{"formula": "Ti₃SiC₂", "sg": "P6₃/mmc", "case": "Mn diffusing by the vacancy mechanism, substitutional on the Si site, paired with V_Si", "xc": "optB86b-vdW on r²SCAN geometries", "remark": "the same calculation in r2SCAN missed its lab check; diffusion in real samples may be far faster", "activation energy for diffusion including the vacancy formation energy relative to bulk silicon [eV]": 3.12}
{"formula": "Mo₃Si", "sg": "Pm-3n", "case": "Ru diffusing by the vacancy mechanism, substitutional on the Mo site, paired with a Mo vacancy, chemical potentials limited by the elemental phases or spontaneous vacancy formation, competing compounds neglected", "xc": "optB86b-vdW on r²SCAN geometries", "remark": "the same calculation in r2SCAN missed its lab check; an upper bound; diffusion in real samples may be far faster", "Ea for diffusion, equilibrium cv, Mo-rich [eV]": 4.57, "Ea for diffusion, equilibrium cv, Si-rich [eV]": 4.16}
{"formula": "AuAl₂", "sg": "Fm-3m", "case": "Ta diffusing by the vacancy mechanism, substitutional on the Al site, paired with an Al vacancy, chemical potentials limited by the elemental phases or spontaneous vacancy formation, competing compounds neglected", "xc": "RPBE on r²SCAN geometries", "remark": "the same calculation in r2SCAN missed its lab check; diffusion in real samples may be far faster", "Ea for diffusion, equilibrium cv, Au-rich [eV]": 1.89, "Ea for diffusion, equilibrium cv, Al-rich [eV]": 2.52}
{"formula": "HfB₂", "sg": "P6/mmm", "case": "Sn diffusing by the vacancy mechanism, substitutional on the Hf site, paired with a Hf vacancy, chemical potentials limited by the elemental phases or spontaneous vacancy formation, competing compounds neglected", "xc": "r²SCAN", "remark": "this method missed its lab check; may not be converged with the cell's size; an upper bound; diffusion in real samples may be far faster", "Ea for diffusion, equilibrium cv, Hf-rich [eV]": 9.68, "Ea for diffusion, equilibrium cv, B-rich [eV]": 6.47}
{"formula": "NbN", "sg": "P-6m2", "case": "Fe diffusing by the vacancy mechanism, substitutional on the Nb site, paired with a Nb vacancy, chemical potentials limited by the elemental phases or spontaneous vacancy formation, competing compounds neglected", "xc": "r²SCAN", "remark": "this method missed its lab check; diffusion in real samples may be far faster", "Ea for diffusion, equilibrium cv, Nb-rich [eV]": 5.98, "Ea for diffusion, equilibrium cv, N-rich [eV]": 3.32}
{"formula": "ScAl", "sg": "Pm-3m", "case": "Cr diffusing by the vacancy mechanism, substitutional on the Al site, paired with an Al vacancy, chemical potentials limited by the elemental phases or spontaneous vacancy formation, competing compounds neglected", "xc": "optB86b-vdW on r²SCAN geometries", "remark": "the same calculation in r2SCAN missed its lab check; the whole cell distorts, so it may depend on the cell's size; an upper bound; diffusion in real samples may be far faster", "Ea for diffusion, equilibrium cv, Sc-rich [eV]": 3.13, "Ea for diffusion, equilibrium cv, Al-rich [eV]": 4.08}
{"formula": "RuAl", "sg": "Pm-3m", "case": "Ge diffusing by the vacancy mechanism, Ge_Ru + V_Ru start, lowest-energy pair with Ge on the Al site, rich limits from the elemental phases or spontaneous vacancy formation, competing phases ignored", "xc": "r²SCAN", "remark": "this method missed its lab check; an upper bound; diffusion in real samples may be far faster", "Ea for diffusion, equilibrium cv, Ru-rich [eV]": 3.44, "Ea for diffusion, equilibrium cv, Al-rich [eV]": 2.02}
{"formula": "Ni₂Al₃", "sg": "P-3m1", "case": "Nb diffusing by the vacancy mechanism, substitutional on the Ni site, paired with a Ni vacancy, chemical potentials limited by the elemental phases or spontaneous vacancy formation, competing compounds neglected", "xc": "PBEsol on r²SCAN geometries", "remark": "the same calculation in r2SCAN missed its lab check; may not be converged with the cell's size; an upper bound; diffusion in real samples may be far faster", "Ea for diffusion, equilibrium cv, Ni-rich [eV]": 2.89, "Ea for diffusion, equilibrium cv, Al-rich [eV]": 1.34}
{"formula": "Mo₃Al", "sg": "Pm-3n", "case": "Sb diffusing by the vacancy mechanism, Sb_Mo + V_Mo start, lowest-energy pair with Sb on the Al site, rich limits from the elemental phases or spontaneous vacancy formation, competing phases ignored", "xc": "r²SCAN", "remark": "this method missed its lab check; an upper bound; diffusion in real samples may be far faster", "Ea for diffusion, equilibrium cv, Mo-rich [eV]": 5.35, "Ea for diffusion, equilibrium cv, Al-rich [eV]": 5.01}
{"formula": "Ti₅Si₃", "sg": "P6₃/mcm", "case": "Fe diffusing by the vacancy mechanism, substitutional on the Ti site, paired with a Ti vacancy, chemical potentials limited by the elemental phases or spontaneous vacancy formation, competing compounds neglected", "xc": "r²SCAN", "remark": "this method missed its lab check; a lower path may be missing; diffusion in real samples may be far faster", "Ea for diffusion, equilibrium cv, Ti-rich [eV]": 5.55, "Ea for diffusion, equilibrium cv, Si-rich [eV]": 4.25}
{"formula": "Ti2N", "sg": "P42/mnm", "case": "Cr migration by the vacancy mechanism, on Ti's site, paired with a vacancy of Ti, rich limits set by the pure elements or spontaneous vacancies, ignoring other compounds", "xc": "optB86b-vdW on r²SCAN geometries", "remark": "the same calculation in r2SCAN missed its lab check; diffusion in real samples may be far faster", "Ea for diffusion, equilibrium cv, Ti-rich [eV]": 6.29, "Ea for diffusion, equilibrium cv, N-rich [eV]": 4.12}
{"formula": "Ti2AlC", "sg": "P63/mmc", "case": "Ir migration by the vacancy mechanism, on Al's site, paired with a vacancy of Al", "xc": "r²SCAN", "remark": "this method missed its lab check; diffusion in real samples may be far faster", "activation energy for diffusion including the vacancy formation energy relative to bulk aluminum [eV]": 3.66}
{"formula": "Ag", "sg": "Fm-3m", "case": "Cd diffusing by the vacancy mechanism, substitutional on the Ag site, paired with V_Ag", "xc": "r²SCAN", "remark": "this method missed its lab check on differences between solutes", "diffusion activation energy at the equilibrium vacancy concentration [eV]": 1.40, "diffusion activation energy at constant vacancy concentration [eV]": 0.56}
{"formula": "Re", "sg": "P6₃/mmc", "case": "Ca diffusing by the vacancy mechanism, substitutional on the Re site, paired with V_Re", "xc": "r²SCAN", "remark": "this method missed its lab check on differences between solutes; may not be converged with the cell's size", "diffusion activation energy at the equilibrium vacancy concentration [eV]": 4.00, "diffusion activation energy at constant vacancy concentration [eV]": 0.75}
{"formula": "WC", "sg": "P-6m2", "case": "Ir diffusing by the vacancy mechanism, substitutional on the C site, paired with a C vacancy, chemical potentials limited by the elemental phases or spontaneous vacancy formation, competing compounds neglected", "xc": "r²SCAN", "remark": "this method missed its lab check; diffusion in real samples may be far faster", "Ea for diffusion, equilibrium cv, W-rich [eV]": 4.96, "Ea for diffusion, equilibrium cv, C-rich [eV]": 5.42}
{"formula": "ZrB2", "sg": "P6/mmm", "case": "Nb migration by the vacancy mechanism, on Zr's site, paired with a vacancy of Zr, rich limits set by the pure elements or spontaneous vacancies, ignoring other compounds", "xc": "optB86b-vdW on r²SCAN geometries", "remark": "the same calculation in r2SCAN missed its lab check; may not be converged with the cell's size; diffusion in real samples may be far faster", "Ea for diffusion, equilibrium cv, Zr-rich [eV]": 11.71, "Ea for diffusion, equilibrium cv, B-rich [eV]": 8.55}
{"formula": "RhSi", "sg": "Pnma", "case": "Cd diffusing by the vacancy mechanism, Si-substitutional, in a pair with V_Si, axes chosen so that c > a > b, rich limits at Δμi = 0 or zero vacancy formation energy, whichever is reached first, without other compounds", "xc": "RPBE on r²SCAN geometries", "remark": "the same calculation in r2SCAN missed its lab check; diffusion in real samples may be far faster", "Ea for diffusion, equilibrium cv, Rh-rich [eV]": 1.86, "Ea for diffusion, equilibrium cv, Si-rich [eV]": 3.44}
{"formula": "W", "sg": "Pm-3n", "case": "Nb diffusing by the vacancy mechanism, substitutional on the W site, paired with V_W", "xc": "r²SCAN", "remark": "this method missed its lab check on differences between solutes", "diffusion activation energy at the equilibrium vacancy concentration [eV]": 6.88, "diffusion activation energy at constant vacancy concentration [eV]": 3.12}
{"formula": "TiB₂", "sg": "P6/mmm", "case": "K diffusing by the vacancy mechanism, substitutional on the Ti site, paired with a Ti vacancy, chemical potentials limited by the elemental phases or spontaneous vacancy formation, competing compounds neglected", "xc": "RPBE on r²SCAN geometries", "remark": "the same calculation in r2SCAN missed its lab check; may not be converged with the cell's size; diffusion in real samples may be far faster", "Ea for diffusion, equilibrium cv, Ti-rich [eV]": 10.07, "Ea for diffusion, equilibrium cv, B-rich [eV]": 6.96}
{"formula": "Al", "sg": "Fm-3m", "case": "Na diffusing by the vacancy mechanism, substitutional on the Al site, paired with V_Al", "xc": "optB86b-vdW on r²SCAN geometries", "remark": "the same calculation in r2SCAN missed its lab check on differences between solutes", "diffusion activation energy at the equilibrium vacancy concentration [eV]": 1.01, "diffusion activation energy at constant vacancy concentration [eV]": 0.48}
{"formula": "Mo₂C", "sg": "Pbcn", "case": "La diffusing by the vacancy mechanism, on the Mo site, paired with a V_Mo, axes a < c < b, rich limits from the pure elements or spontaneous vacancy formation, competing phases ignored", "xc": "RPBE on r²SCAN geometries", "remark": "the same calculation in r2SCAN missed its lab check; diffusion in real samples may be far faster", "Ea for diffusion, equilibrium cv, Mo-rich [eV]": 4.30, "Ea for diffusion, equilibrium cv, C-rich [eV]": 4.02}
{"formula": "W₂C", "sg": "P-31m", "case": "Sn diffusing by the vacancy mechanism, substitutional on the W site, paired with a W vacancy, chemical potentials limited by the elemental phases or spontaneous vacancy formation, competing compounds neglected", "xc": "PBEsol on r²SCAN geometries", "remark": "the same calculation in r2SCAN missed its lab check; diffusion in real samples may be far faster", "Ea for diffusion, equilibrium cv, W-rich [eV]": 4.30, "Ea for diffusion, equilibrium cv, C-rich [eV]": 4.20}
{"formula": "TiAlN₂", "sg": "I4₁/amd", "case": "Fe diffusing by the vacancy mechanism, ordered-alloy cell, substitutional defect at N as a complex with a N monovacancy", "xc": "r²SCAN", "remark": "this method missed its lab check; a lower path may be missing; diffusion in real samples may be far faster", "activation energy for diffusion including the vacancy formation energy relative to N₂ [eV]": 6.45}
{"formula": "Ta", "sg": "Im-3m", "case": "Be diffusing by the vacancy mechanism, substitutional on the Ta site, paired with V_Ta", "xc": "PBEsol on r²SCAN geometries", "remark": "the same calculation in r2SCAN missed its lab check on differences between solutes", "diffusion activation energy at the equilibrium vacancy concentration [eV]": 3.71, "diffusion activation energy at constant vacancy concentration [eV]": 0.44}
{"formula": "Hf", "sg": "P6₃/mmc", "case": "K diffusing by the vacancy mechanism, substitutional on the Hf site, paired with V_Hf", "xc": "PBEsol on r²SCAN geometries", "remark": "the same calculation in r2SCAN missed its lab check on differences between solutes", "diffusion activation energy at the equilibrium vacancy concentration [eV]": 2.95, "diffusion activation energy at constant vacancy concentration [eV]": 0.59}
{"formula": "MoC", "sg": "P-6m2", "case": "Cd migration by the vacancy mechanism, on Mo's site, paired with a vacancy of Mo, rich limits set by the pure elements or spontaneous vacancies, ignoring other compounds", "xc": "RPBE on r²SCAN geometries", "remark": "the same calculation in r2SCAN missed its lab check; diffusion in real samples may be far faster", "Ea for diffusion, equilibrium cv, Mo-rich [eV]": 8.27, "Ea for diffusion, equilibrium cv, C-rich [eV]": 7.91}
{"formula": "CuAl₂", "sg": "I4/mcm", "case": "Y diffusing by the vacancy mechanism, substitutional on the Al site, paired with an Al vacancy, chemical potentials limited by the elemental phases or spontaneous vacancy formation, competing compounds neglected", "xc": "r²SCAN", "remark": "this method missed its lab check; an upper bound; diffusion in real samples may be far faster", "Ea for diffusion, equilibrium cv, Cu-rich [eV]": 1.69, "Ea for diffusion, equilibrium cv, Al-rich [eV]": 1.93}
{"formula": "RuSi", "sg": "Pm-3m", "case": "Re migration by the vacancy mechanism, on Si's site, paired with a vacancy of Si, rich limits set by the pure elements or spontaneous vacancies, ignoring other compounds", "xc": "r²SCAN", "remark": "this method missed its lab check; may not be converged with the cell's size; diffusion in real samples may be far faster", "Ea for diffusion, equilibrium cv, Ru-rich [eV]": 2.26, "Ea for diffusion, equilibrium cv, Si-rich [eV]": 2.53}
{"formula": "OsAl", "sg": "Pm-3m", "case": "Cu diffusing by the vacancy mechanism, substitutional on the Os site, paired with an Os vacancy, chemical potentials limited by the elemental phases or spontaneous vacancy formation, competing compounds neglected", "xc": "r²SCAN", "remark": "this method missed its lab check; an upper bound; diffusion in real samples may be far faster", "Ea for diffusion, equilibrium cv, Os-rich [eV]": 4.28, "Ea for diffusion, equilibrium cv, Al-rich [eV]": 3.39}
{"formula": "TiSi₂", "sg": "Cmcm", "case": "Rh diffusing by the vacancy mechanism, on the Si site, paired with a V_Si, axes a < c < b, rich limits from the pure elements or spontaneous vacancy formation, competing phases ignored", "xc": "PBEsol on r²SCAN geometries", "remark": "the same calculation in r2SCAN missed its lab check; diffusion in real samples may be far faster", "Ea for diffusion, equilibrium cv, Ti-rich [eV]": 1.47, "Ea for diffusion, equilibrium cv, Si-rich [eV]": 2.48}
{"formula": "ZrN", "sg": "Fm-3m", "case": "Be migration by the vacancy mechanism, on N's site, paired with a vacancy of N, rich limits set by the pure elements or spontaneous vacancies, ignoring other compounds", "xc": "RPBE on r²SCAN geometries", "remark": "the same calculation in r2SCAN missed its lab check; diffusion in real samples may be far faster", "Ea for diffusion, equilibrium cv, Zr-rich [eV]": 3.03, "Ea for diffusion, equilibrium cv, N-rich [eV]": 5.00}
{"formula": "RhAl", "sg": "Pm-3m", "case": "Y diffusing by the vacancy mechanism, substitutional on the Rh site, paired with a Rh vacancy, chemical potentials limited by the elemental phases or spontaneous vacancy formation, competing compounds neglected", "xc": "optB86b-vdW on r²SCAN geometries", "remark": "the same calculation in r2SCAN missed its lab check; may not be converged with the cell's size; an upper bound; diffusion in real samples may be far faster", "Ea for diffusion, equilibrium cv, Rh-rich [eV]": 4.89, "Ea for diffusion, equilibrium cv, Al-rich [eV]": 3.16}